r²SCAN gives zinc on the aluminum site (ZnAl) in YAlC (space group Cmcm, no. 63) (site fraction 1/12) a lattice parameter a of 3.416 angstrom, a lattice constant b of 11.41 angstrom, a unit-cell parameter c of 5.032 angstrom, an avg. dopant–NN distance (2 neighbors) of 2.156 angstrom and a ΔV/V (per-atom volumes) of -0.249 %.
r²SCAN predicts that tungsten on the yttrium site (W_Y) in YVO4 (space group I4_1/amd, no. 141) (site fraction 1/6) (remark: doubtful) has a total spin magnetic moment of the cell of 2.877 μB and a largest on-site spin moment of 1.158 μB.
r²SCAN+D3(BJ) predicts that neutral hydrogen at an interstitial site (H_i) in CuZrBr6 (space group C2, no. 5) (32-site supercell) has a calculated largest gap near E_F of 1.771 eV and a calculated energy gap between occupied and unoccupied states of 0.000 eV.
r²SCAN gives the BaCaPt (100) surface (space group P4/nmm, no. 129) (4.7 Å thick film) a surface energy of 0.31 J/m^2.
HSE06 gives a neutral Yb vacancy in YbCu2 (space group P63/mmc) (36-atom cell) (remark: doubtful) a density of electronic states g(E) within roughly 0.4 eV on either side of the Fermi level of 0.383 states/eV per atom.
MACE-MPA-0 (machine-learned potential) predicts that Sr2LaFeO6 (space group Fm-3m, no. 225) (remark: not the ground state) has a K_0 of 113 GPa.
PET-OMat-S (machine-learned potential) gives the V5Al4 (110) surface (space group I4/mmm, no. 139) (18.4 Å thick film) a surface energy of 1.62 J/m^2.
LDA gives niobium on the germanium site (NbGe) in chalcopyrite MgGeP2 (site fraction 1/8) (remark: doubtful: it includes the strain energy of another functional's geometry) a substitution energy of 0.51 eV.